Computed values

Formula  System  Functional  Remark  Distance from the emptied site to the nearest Ru (after relaxation) [Å]  Distance from the emptied site to the nearest O (after relaxation) [Å]  Distance from the emptied site to the nearest Hf (after relaxation) [Å]  Distance from the emptied site to the nearest Al (after relaxation) [Å]  Distance from the moved O to the nearest Ru (after relaxation) [Å]  Distance from the moved O to the nearest O (after relaxation) [Å]
ferroelectric orthorhombic (Pca2_1) HfO2(001) sandwiched between RuAl(110) electrodes under short-circuit conditions  8 cation planes thick, CsCl-type RuAl strained to fit the film, abrupt single-domain model, polarization counted from cubic fluorite, polarized from bottom to top, with one O moved from the film's outermost layer into the electrode at the bottom interface, one per 79 Å², neutral cell  r2SCAN+rVV10  not checked against measurements  2.14  2.45  2.20  1.77  2.13  2.68